Calculated properties

Q: What does DFT-r2SCAN give for ZrSi2-type LuGe₂ (remark: not checked against measurements)?
A: The resistivity–mean free path product for transport along a, constant-λ approximation is 12.2 ×10⁻¹⁶ Ω m², the ρλ along the b axis at constant λ is 22.9 ×10⁻¹⁶ Ω m², the resistivity–mean free path product for transport along c, constant-λ approximation is 9.42 ×10⁻¹⁶ Ω m² and the direction-averaged ρ₀λ product (constant mean free path approximation) is 12.9 ×10⁻¹⁶ Ω m².

Q: What does RPBE//rev-vdW-DF2 give for CH₃NCH adsorbate on Ni-terminated δ-Ni₂Si(100) (lattice axes b < a < c) (remark: the same calculation in rev-vdW-DF2 missed its lab check)?
A: The reaction energy to form it from the gases CH₄, NH₃ and H₂ is 2.80 eV.